Relaxed structures from a DFT study of In on Zn's site at the Zn core of the 30° Shockley partial in ZnSe (F-43m)

They can include metastable forms and reference structures, such as a clean host or a free molecule. Learned potentials proposed many of the starting structures, and made any amorphous part.

The defect in the dipole's cell (InSe288Zn287, net moment 1 μB), relaxed in r2SCAN:
576
Lattice="21.4935 -19.6491 0.9503 20.2659 19.6491 -1.1305 0 0 16.0278" pbc="T T T"
Se 11.006 9.373 -0.544
Zn 27.241 10.255 -0.513
Se 13.344 12.669 -0.457
Se 27.236 12.682 -0.481
Se 15.691 6.114 -0.381
Zn 24.962 6.969 -0.398
Se 17.987 9.386 -0.385
Se 24.939 9.408 -0.423
Zn 13.324 10.186 -0.447
Zn 20.302 10.207 -0.377
Se 20.311 12.662 -0.363
Zn 15.68 13.455 -0.383
Zn 22.63 13.496 -0.388
Zn 22.73 3.682 -0.255
Se 22.668 6.129 -0.342
Zn 18.002 6.926 -0.345
Se 22.663 15.944 -0.324
Zn 18.072 16.755 -0.286
Se 20.443 2.854 -0.24
Se 25.248 -0.431 -0.052
Zn 20.61 0.407 -0.081
Zn 27.509 0.424 -0.08
Se 32.158 -0.483 0.026
Zn 13.694 0.391 -0.032
Se 16.16 -3.69 0.146
Zn 18.445 -2.864 0.084
Zn 25.415 -2.889 0.117
Se 30.102 -3.717 0.213
Se 13.915 -6.965 0.331
Zn 30.147 -6.198 0.312
Zn 11.543 -2.864 0.288
Zn 32.421 -2.959 0.388
Zn 9.288 -6.146 0.544
Se 9.27 -3.732 0.613
Se 37.223 -3.724 0.631
Zn 4.724 -2.855 0.746
Se 39.696 -0.43 0.792
Zn 37.435 0.432 0.828
Se 4.807 -0.406 0.852
Zn 2.544 0.425 0.947
Zn 9.393 0.277 1.05
Se 37.598 2.876 1.063
Zn 5.13 3.671 1.192
Zn 33.103 3.841 1.226
Se 33.071 6.247 1.278
Se 9.821 2.759 1.366
Zn 7.524 6.89 1.398
Zn 30.725 0.714 1.477
Se 30.784 3.066 1.534
Se 12.168 6.044 1.532
Zn 28.416 7.024 1.476
Se 28.409 9.447 1.48
Zn 26.086 13.507 1.536
Zn 12.175 3.534 1.59
Se 26.137 6.15 1.603
Zn 14.479 6.886 1.608
Se 14.491 9.367 1.56
Se 21.468 9.393 1.625
Zn 16.812 10.182 1.614
Zn 23.775 10.225 1.586
Se 16.834 12.65 1.622
Se 23.773 12.666 1.607
Zn 19.16 13.473 1.645
Se 16.958 2.852 1.726
Zn 26.176 3.714 1.678
Se 19.189 6.123 1.665
Zn 21.492 6.944 1.659
Se 19.206 15.932 1.709
Zn 21.538 16.773 1.693
Se 23.908 2.855 1.758
Zn 19.254 3.669 1.75
Se 21.783 -0.42 1.939
Zn 17.147 0.401 1.917
Zn 24.061 0.411 1.925
Se 14.881 -0.424 1.973
Se 28.708 -0.415 1.991
Se 24.258 -16.77 2.104
Zn 19.661 -15.938 2.13
Se 19.625 -3.68 2.097
Se 26.62 -3.683 2.147
Zn 14.971 -2.866 2.139
Zn 21.923 -2.871 2.085
Se 19.709 -13.488 2.209
Se 26.664 -13.509 2.223
Zn 22.035 -12.671 2.188
Se 22.041 -10.215 2.21
Zn 17.418 -9.379 2.249
Zn 24.363 -9.413 2.225
Se 17.382 -6.94 2.229
Se 24.345 -6.95 2.19
Zn 26.664 -6.159 2.233
Zn 19.687 -6.128 2.179
Zn 28.94 -2.904 2.192
Zn 15.132 -12.622 2.294
Se 29.021 -10.268 2.313
Se 15.106 -10.195 2.332
Se 31.346 -6.956 2.337
Zn 12.746 -6.132 2.336
Se 12.702 -3.715 2.285
Zn 31.341 -9.45 2.396
Zn 10.457 -9.383 2.487
Se 10.444 -6.963 2.531
Zn 33.661 -6.114 2.461
Se 33.661 -3.588 2.46
Zn 36.059 -2.909 2.617
Zn 8.133 -2.826 2.626
Se 5.827 -3.714 2.733
In 33.768 0.515 2.653
Se 36.256 -0.43 2.821
Zn 40.865 0.422 2.807
Se 1.379 -0.416 2.941
Zn 6.018 0.365 2.862
Se 8.226 -0.467 2.977
Zn 36.56 3.781 3.086
Se 6.268 2.838 3.195
Se 34.203 3.081 3.266
Zn 31.908 7.043 3.307
Zn 8.669 3.5 3.383
Se 8.676 6.03 3.405
Zn 29.552 3.845 3.534
Se 29.591 6.248 3.481
Zn 10.991 6.872 3.513
Se 11.004 9.367 3.46
Zn 13.319 10.198 3.541
Zn 27.242 10.257 3.496
Se 13.333 12.688 3.517
Se 27.237 12.684 3.526
Se 13.437 2.801 3.632
Se 15.69 6.108 3.62
Zn 24.962 6.971 3.61
Se 17.988 9.383 3.62
Se 24.941 9.409 3.584
Zn 20.303 10.206 3.629
Se 20.313 12.66 3.643
Zn 15.672 13.466 3.617
Zn 22.632 13.494 3.619
Se 27.34 2.888 3.701
Zn 15.729 3.64 3.702
Se 22.669 6.131 3.666
Zn 18.001 6.923 3.659
Se 22.665 15.942 3.684
Zn 18.063 16.759 3.713
Se 20.444 2.855 3.769
Zn 22.731 3.685 3.752
Se 11.443 -0.509 3.857
Se 18.325 -0.414 3.939
Zn 20.605 0.408 3.928
Zn 27.471 0.46 3.939
Se 25.232 -0.428 3.953
Zn 13.652 0.326 3.979
Se 20.78 -16.775 4.127
Zn 23.119 -15.948 4.11
Se 23.111 -3.684 4.103
Zn 18.441 -2.861 4.091
Zn 25.417 -2.886 4.131
Se 23.178 -13.49 4.189
Zn 25.512 -12.688 4.22
Zn 18.593 -12.637 4.222
Se 18.576 -10.197 4.249
Se 25.528 -10.22 4.234
Zn 20.892 -9.391 4.216
Se 20.86 -6.941 4.187
Zn 16.21 -6.119 4.234
Zn 23.172 -6.141 4.187
Se 16.152 -3.681 4.151
Se 30.18 -3.641 4.236
Se 16.27 -13.441 4.292
Zn 13.942 -9.379 4.345
Zn 27.859 -9.432 4.298
Se 13.913 -6.953 4.335
Se 27.854 -6.951 4.25
Zn 30.175 -6.146 4.324
Zn 11.56 -2.842 4.326
Se 11.626 -10.186 4.477
Zn 32.525 -2.945 4.545
Zn 9.285 -6.13 4.555
Se 9.27 -3.723 4.611
Se 37.208 -3.711 4.623
Zn 4.726 -2.858 4.757
Se 39.685 -0.426 4.794
Se 4.809 -0.409 4.874
Zn 37.423 0.443 4.868
Se 32.71 -0.448 4.967
Zn 2.548 0.425 4.957
Se 37.606 2.882 5.08
Zn 5.119 3.677 5.183
Zn 33.059 3.864 5.3
Se 33.06 6.265 5.312
Se 9.902 2.766 5.438
Zn 7.517 6.905 5.373
Zn 30.7 0.682 5.493
Se 30.754 3.045 5.519
Se 12.187 6.089 5.537
Zn 28.412 7.036 5.501
Se 28.408 9.456 5.493
Zn 26.094 13.511 5.544
Zn 12.209 3.605 5.587
Se 26.135 6.157 5.615
Zn 14.5 6.909 5.607
Se 14.494 9.385 5.554
Se 21.47 9.395 5.633
Zn 16.815 10.191 5.616
Zn 23.778 10.229 5.595
Se 16.833 12.658 5.62
Se 23.779 12.672 5.615
Zn 19.159 13.476 5.647
Se 16.954 2.854 5.729
Zn 26.166 3.723 5.7
Se 19.188 6.124 5.672
Zn 21.492 6.946 5.667
Se 19.202 15.934 5.708
Zn 21.534 16.774 5.696
Zn 10.277 0.278 5.768
Se 23.903 2.857 5.769
Zn 19.251 3.67 5.757
Se 21.781 -0.419 5.948
Zn 17.147 0.405 5.93
Zn 24.058 0.414 5.94
Se 14.883 -0.426 5.99
Se 28.674 -0.416 5.971
Se 24.253 -16.769 6.111
Zn 19.67 -15.935 6.144
Se 19.624 -3.679 6.103
Zn 21.923 -2.869 6.093
Se 19.714 -13.485 6.218
Se 26.661 -13.503 6.224
Zn 22.04 -12.669 6.198
Se 22.046 -10.212 6.219
Zn 24.369 -9.41 6.235
Se 17.382 -6.939 6.235
Se 24.352 -6.947 6.199
Zn 26.672 -6.157 6.245
Zn 19.687 -6.126 6.187
Se 26.631 -3.681 6.155
Zn 14.979 -2.865 6.157
Zn 28.951 -2.901 6.206
Zn 15.129 -12.619 6.313
Se 29.017 -10.259 6.311
Se 15.105 -10.191 6.34
Zn 17.418 -9.377 6.259
Se 31.35 -6.963 6.344
Se 12.713 -3.727 6.304
Zn 31.339 -9.455 6.4
Zn 12.75 -6.144 6.352
Zn 10.457 -9.382 6.498
Se 10.444 -6.963 6.537
Zn 33.687 -6.194 6.492
Se 33.733 -3.711 6.536
Zn 8.164 -2.858 6.646
Zn 36.084 -2.902 6.643
Se 5.843 -3.704 6.741
Se 36.24 -0.429 6.835
Zn 40.864 0.421 6.809
Se 1.376 -0.417 6.944
Se 8.216 -0.44 6.904
Zn 5.985 0.439 6.871
Zn 34.012 0.498 6.902
Zn 36.492 3.738 7.094
Se 6.279 2.881 7.192
Se 34.166 2.912 7.229
Zn 31.899 7.054 7.338
Zn 8.676 3.617 7.369
Se 8.668 6.099 7.398
Zn 29.556 3.829 7.549
Se 29.59 6.235 7.493
Zn 11.002 6.88 7.527
Se 11.007 9.371 7.469
Zn 27.243 10.254 7.515
Se 13.356 12.647 7.547
Se 27.237 12.682 7.538
Se 13.448 2.83 7.638
Se 15.691 6.116 7.627
Zn 24.962 6.973 7.624
Se 17.986 9.387 7.624
Se 24.94 9.41 7.595
Zn 13.33 10.171 7.559
Zn 20.301 10.208 7.635
Se 20.31 12.663 7.648
Zn 15.683 13.459 7.628
Zn 22.63 13.496 7.625
Se 27.338 2.885 7.712
Zn 15.749 3.652 7.714
Se 22.669 6.132 7.675
Zn 18.002 6.927 7.667
Se 22.662 15.944 7.688
Zn 18.077 16.756 7.724
Se 20.443 2.857 7.776
Zn 22.729 3.686 7.765
Se 11.453 -0.464 7.938
Se 18.33 -0.415 7.947
Zn 20.608 0.41 7.938
Se 25.238 -0.427 7.961
Zn 13.694 0.391 7.982
Zn 27.481 0.459 7.958
Se 20.783 -16.776 8.138
Zn 23.121 -15.948 8.121
Se 23.114 -3.683 8.109
Zn 18.445 -2.862 8.099
Zn 25.422 -2.885 8.139
Se 23.181 -13.489 8.198
Zn 18.575 -12.655 8.23
Zn 25.519 -12.69 8.23
Se 25.532 -10.221 8.243
Zn 20.885 -9.397 8.222
Se 20.859 -6.945 8.193
Zn 16.212 -6.124 8.242
Zn 23.171 -6.141 8.194
Se 16.159 -3.688 8.162
Se 30.201 -3.635 8.239
Se 16.252 -13.476 8.299
Se 18.569 -10.21 8.256
Zn 27.865 -9.439 8.31
Se 13.916 -6.96 8.348
Se 27.863 -6.954 8.259
Zn 30.184 -6.139 8.33
Zn 11.543 -2.864 8.303
Zn 13.941 -9.385 8.358
Se 11.621 -10.179 8.494
Zn 32.555 -2.923 8.539
Zn 9.289 -6.146 8.562
Se 9.27 -3.732 8.629
Se 37.232 -3.722 8.639
Zn 4.723 -2.857 8.759
Se 32.757 -0.423 8.813
Se 39.707 -0.431 8.801
Zn 37.441 0.42 8.849
Se 4.806 -0.407 8.865
Zn 2.544 0.425 8.96
Zn 9.391 0.276 9.063
Se 37.594 2.867 9.076
Zn 5.129 3.671 9.205
Zn 33.084 3.808 9.261
Se 33.066 6.22 9.307
Se 9.82 2.757 9.379
Zn 7.522 6.889 9.411
Zn 30.754 0.658 9.476
Se 30.767 3.023 9.524
Se 12.168 6.04 9.545
Zn 28.422 7.009 9.525
Se 28.41 9.436 9.507
Zn 12.174 3.531 9.603
Se 26.136 6.152 9.627
Zn 14.481 6.877 9.62
Se 14.494 9.355 9.57
Se 21.464 9.394 9.639
Zn 16.811 10.18 9.626
Zn 23.773 10.225 9.603
Se 16.835 12.647 9.633
Se 23.77 12.667 9.621
Zn 26.083 13.507 9.552
Se 16.957 2.853 9.74
Zn 26.173 3.718 9.717
Se 19.187 6.124 9.679
Zn 21.49 6.945 9.675
Zn 19.159 13.472 9.657
Se 19.207 15.931 9.722
Zn 21.538 16.773 9.706
Se 23.907 2.855 9.778
Zn 19.253 3.67 9.767
Zn 17.146 0.402 9.933
Se 14.88 -0.425 9.988
Se 21.784 -0.42 9.956
Se 28.711 -0.419 9.964
Zn 24.062 0.41 9.951
Se 24.258 -16.77 10.119
Zn 19.652 -15.941 10.147
Se 19.623 -3.682 10.11
Zn 21.92 -2.871 10.097
Se 19.707 -13.491 10.224
Se 26.663 -13.508 10.237
Zn 22.033 -12.672 10.203
Se 22.043 -10.215 10.225
Zn 24.366 -9.411 10.24
Se 17.38 -6.946 10.244
Se 24.352 -6.947 10.204
Zn 26.673 -6.155 10.247
Zn 19.684 -6.13 10.193
Se 26.638 -3.681 10.158
Zn 14.969 -2.867 10.154
Zn 28.964 -2.905 10.211
Zn 15.123 -12.635 10.319
Se 29.019 -10.269 10.326
Se 15.103 -10.206 10.348
Zn 17.414 -9.386 10.265
Se 12.701 -3.716 10.301
Zn 31.337 -9.454 10.408
Se 31.35 -6.964 10.352
Zn 12.745 -6.133 10.354
Zn 10.453 -9.383 10.517
Zn 33.687 -6.199 10.494
Se 33.743 -3.721 10.529
Se 10.442 -6.964 10.552
Zn 36.086 -2.905 10.644
Zn 8.13 -2.826 10.641
Se 5.825 -3.714 10.747
Se 36.26 -0.436 10.821
Zn 40.866 0.417 10.822
Zn 34.029 0.487 10.772
Zn 6.016 0.364 10.876
Se 8.224 -0.468 10.991
Se 1.382 -0.418 10.954
Zn 36.484 3.723 11.093
Se 6.266 2.836 11.208
Se 34.168 2.894 11.225
Zn 31.905 7.013 11.336
Zn 8.667 3.496 11.396
Se 8.674 6.025 11.417
Se 29.603 6.177 11.508
Zn 10.989 6.864 11.526
Se 11.003 9.355 11.471
Zn 27.238 10.254 11.515
Se 27.234 12.681 11.542
Se 13.435 2.799 11.647
Zn 29.599 3.752 11.593
Se 15.687 6.106 11.637
Zn 24.96 6.968 11.632
Se 17.984 9.383 11.635
Se 24.937 9.407 11.601
Zn 13.326 10.161 11.564
Zn 20.299 10.206 11.644
Se 13.353 12.637 11.551
Zn 15.679 13.455 11.635
Zn 22.629 13.495 11.634
Se 27.349 2.872 11.721
Zn 15.727 3.639 11.717
Se 22.666 6.129 11.682
Zn 17.998 6.922 11.673
Se 20.31 12.66 11.658
Se 22.663 15.943 11.699
Zn 18.071 16.754 11.733
Se 20.444 2.854 11.785
Zn 22.732 3.682 11.773
Se 11.441 -0.51 11.872
Zn 20.606 0.406 11.944
Se 18.325 -0.416 11.954
Se 25.254 -0.43 11.962
Zn 13.65 0.325 11.994
Zn 27.513 0.447 11.955
Se 20.775 -16.779 12.141
Zn 23.113 -15.951 12.124
Se 23.107 -3.688 12.112
Zn 18.439 -2.864 12.105
Zn 25.413 -2.888 12.135
Se 23.175 -13.492 12.203
Zn 18.57 -12.662 12.236
Zn 25.51 -12.69 12.234
Se 25.528 -10.222 12.248
Zn 20.881 -9.401 12.228
Se 20.855 -6.95 12.199
Zn 16.206 -6.126 12.248
Zn 23.166 -6.146 12.197
Se 16.15 -3.687 12.165
Se 30.208 -3.632 12.248
Se 16.252 -13.488 12.305
Se 18.566 -10.216 12.262
Zn 27.859 -9.432 12.312
Se 27.862 -6.951 12.263
Zn 30.184 -6.131 12.336
Zn 11.559 -2.843 12.341
Zn 13.936 -9.392 12.362
Se 13.91 -6.964 12.35
Se 11.623 -10.212 12.496
Zn 32.577 -2.897 12.517
Zn 9.281 -6.13 12.572
Se 9.267 -3.723 12.626
Se 37.225 -3.725 12.648
Se 32.807 -0.426 12.668
Zn 4.724 -2.857 12.771
Se 39.692 -0.432 12.811
Se 4.807 -0.408 12.889
Zn 37.418 0.412 12.853
Zn 2.545 0.422 12.972
Se 37.589 2.859 13.083
Zn 5.116 3.673 13.196
Zn 33.057 3.756 13.276
Se 33.065 6.179 13.312
Zn 7.514 6.898 13.385
Se 9.901 2.765 13.452
Zn 28.419 7.013 13.505
Se 28.408 9.437 13.503
Se 30.784 2.881 13.566
Zn 12.208 3.603 13.602
Se 12.186 6.086 13.552
Se 26.138 6.143 13.629
Zn 14.5 6.903 13.628
Se 14.495 9.377 13.585
Se 21.466 9.395 13.647
Zn 16.815 10.187 13.634
Zn 23.774 10.229 13.609
Se 16.835 12.652 13.642
Se 23.776 12.672 13.629
Zn 26.091 13.513 13.556
Se 16.952 2.852 13.744
Zn 26.182 3.705 13.723
Se 19.185 6.123 13.686
Zn 21.489 6.945 13.681
Zn 19.16 13.474 13.666
Se 19.204 15.932 13.73
Zn 21.535 16.774 13.714
Zn 10.275 0.277 13.782
Se 23.912 2.851 13.784
Zn 19.249 3.669 13.771
Zn 17.146 0.403 13.944
Zn 24.072 0.405 13.948
Zn 30.904 0.455 13.873
Se 14.881 -0.429 14.004
Se 21.79 -0.422 13.96
Se 28.69 -0.443 13.967
Se 24.25 -16.772 14.124
Se 19.622 -3.684 14.115
Zn 21.921 -2.873 14.103
Zn 19.648 -15.947 14.153
Se 19.704 -13.496 14.231
Se 26.658 -13.508 14.237
Zn 22.03 -12.678 14.21
Se 22.037 -10.222 14.232
Zn 24.359 -9.421 14.246
Se 17.378 -6.95 14.248
Se 24.339 -6.959 14.21
Zn 26.658 -6.173 14.25
Zn 19.682 -6.133 14.199
Se 26.605 -3.703 14.158
Zn 14.978 -2.868 14.171
Zn 28.917 -2.913 14.193
Zn 15.115 -12.649 14.32
Se 29.014 -10.268 14.324
Zn 17.408 -9.392 14.27
Se 12.712 -3.731 14.317
Se 15.098 -10.217 14.352
Zn 31.337 -9.465 14.409
Se 31.343 -6.978 14.355
Zn 12.747 -6.149 14.365
Zn 10.453 -9.39 14.509
Se 10.442 -6.97 14.549
Zn 33.68 -6.212 14.494
Se 33.732 -3.736 14.519
Zn 8.162 -2.857 14.661
Zn 36.076 -2.921 14.655
Zn 34.029 0.454 14.702
Se 5.841 -3.703 14.755
Zn 40.86 0.418 14.824
Se 8.215 -0.439 14.919
Se 36.246 -0.45 14.852
Zn 5.984 0.439 14.885
Se 1.374 -0.417 14.962
Zn 36.484 3.723 15.096
Se 6.279 2.881 15.206
Se 34.178 2.859 15.248
Zn 31.903 7.031 15.314
Zn 8.676 3.617 15.383
Se 8.668 6.099 15.412
Zn 29.599 3.797 15.517
Se 29.597 6.211 15.496
Zn 11.002 6.881 15.542
Se 13.447 2.83 15.652
Se 27.366 2.864 15.727
Zn 15.749 3.651 15.73
Se 11.452 -0.464 15.951
Se 18.331 -0.417 15.959
Se 20.776 -16.779 16.147
Zn 23.115 -15.953 16.133
Se 23.108 -3.688 16.122
Se 23.175 -13.496 16.21
Zn 18.57 -12.661 16.241
Zn 25.512 -12.702 16.243
Zn 20.88 -9.401 16.235
Se 20.854 -6.949 16.206
Zn 23.165 -6.146 16.206
Se 16.25 -13.488 16.311
Se 18.564 -10.216 16.269
Se 25.519 -10.236 16.256
Zn 27.851 -9.464 16.323
Se 27.83 -6.987 16.271
Zn 16.211 -6.128 16.254
Zn 13.939 -9.391 16.364
Se 11.623 -10.197 16.495
